Task: estimate the r2SCAN result for NiZn$_{3}$ (I4/mmm, No. 139).
Answer: average volume per atom 12.6 Å3/atom

Task: estimate the HSE06+D3 result for TlGaNH (P3m1, No. 156).
Answer: average volume per atom 15.1 Å3/atom